DFT results

Nb₇Pt (R3̄m); r2SCAN; width of the hyperbolic frequency range 0.00 eV; avg. Im ε_inter for λ from 800 to 2500 nm 68
Cu₃SiS₄ (Pmn2₁); r2SCAN; width of the hyperbolic frequency range 0.00 eV; avg. Im ε_inter for λ from 800 to 2500 nm 5.6
CaPdZn₂Si (Imm2); r2SCAN; width of the hyperbolic frequency range 0.00 eV; avg. Im ε_inter for λ from 800 to 2500 nm 25
Ni₅Zn₂Ga (I4/mmm); r2SCAN; width of the hyperbolic frequency range 0.00 eV; avg. Im ε_inter for λ from 800 to 2500 nm 48
ZrTiNb (C2/m); r2SCAN; width of the hyperbolic frequency range 0.00 eV; avg. Im ε_inter for λ from 800 to 2500 nm 63
Y₂RhPt (P4/mmm); r2SCAN; width of the hyperbolic frequency range 0.00 eV; avg. Im ε_inter for λ from 800 to 2500 nm 22
BaPdZnGa₂ (I4̄m2); r2SCAN; width of the hyperbolic frequency range 0.00 eV; avg. Im ε_inter for λ from 800 to 2500 nm 32
Sc₅SiO₅ (C2/m); r2SCAN; width of the hyperbolic frequency range 0.49 eV; avg. Im ε_inter for λ from 800 to 2500 nm 2.4
Zr₃SnS (Pnma); r2SCAN; width of the hyperbolic frequency range 0.00 eV; avg. Im ε_inter for λ from 800 to 2500 nm 41
Y₄CuGa₃ (P4/mmm); r2SCAN; width of the hyperbolic frequency range 0.00 eV; avg. Im ε_inter for λ from 800 to 2500 nm 24
SrAu2Bi4 (Cmmm); r2SCAN+rVV10; width of the hyperbolic frequency range 0.00 eV; avg. Im ε_inter for λ from 800 to 2500 nm 49
YMgIn (P6̄2m); r2SCAN; width of the hyperbolic frequency range 0.00 eV; avg. Im ε_inter for λ from 800 to 2500 nm 35